According to r²SCAN+rVV10, Tl2Ni3F8 (R-3m) has a formation energy of -2.12 eV per atom.